## Ir2CuO6 (P42/mnm)
vdW-DF-cx results
DOS near E_F (about ±0.4 eV): 0.670 states/eV per atom

## Ti4Cu3O12 (Im-3), Hf_Ti, substitution level 1/8
HSE06 results
DOS near E_F (about ±0.4 eV): 0.269 states/eV per atom

## PtNiAl3 (P3m1), Co_Pt (site 2 of 3), substitution level 1/12
HISS results
DOS near E_F (about ±0.4 eV): 0.178 states/eV per atom

## Mg3Y2Cu (P63/mmc), Mn_Mg, doped with 16.7% manganese
r²SCAN results
DOS near E_F (about ±0.4 eV): 0.900 states/eV per atom
spin polarisation near the Fermi level: -15.14 %
M_tot per cell: 3.165 μ_B
largest single-site spin moment (m_max): 4.175 μ_B

## Sr7Ca3 (C2/m)
r2SCAN-L results
DOS near E_F (about ±0.4 eV): 1.249 states/eV per atom

## Pt2Cu5 (C2/c)
HSE06 results
DOS near E_F (about ±0.4 eV): 0.243 states/eV per atom

## Sc3S4 (Cmmm)
WC results
DOS near E_F (about ±0.4 eV): 0.287 states/eV per atom
G_H: 56.52 GPa
aggregate Young's modulus Y (VRH): 137.8 GPa
VRH Poisson's ratio: 0.219

## Sc4ZnN3 (P63/mmc)
LDA results
DOS near E_F (about ±0.4 eV): 0.414 states/eV per atom

## Pd2In3 (P-3m1)
BEEF-vdW results
DOS near E_F (about ±0.4 eV): 0.282 states/eV per atom

## Ru3AuAl4 (Pmmm)
HSE06 results
DOS near E_F (about ±0.4 eV): 0.155 states/eV per atom

## SrAu2Zn2 (I4/mmm), Cd_Zn, doped with 10% cadmium
BEEF-vdW results
DOS near E_F (about ±0.4 eV): 0.419 states/eV per atom

## CaScPt2Ga2 (P-3m1), Nb_Sc, substitution level 1/6
PBEsol results
DOS near E_F (about ±0.4 eV): 0.592 states/eV per atom

## Hf6CN (P-31c)
HSE06 results
DOS near E_F (about ±0.4 eV): 0.519 states/eV per atom

## ScRu2As2 (Fmmm)
M11-L results
DOS near E_F (about ±0.4 eV): 0.467 states/eV per atom

## Ta5VCN5 (P3m1), Sn_V, substitution level 1/4
r2SCAN+rVV10+SOC results
DOS near E_F (about ±0.4 eV): 0.325 states/eV per atom

## Sr2CaPt6PdB2 (C2/m), Ag_Pt, substitution level 1/18
SOGGA results
DOS near E_F (about ±0.4 eV): 0.258 states/eV per atom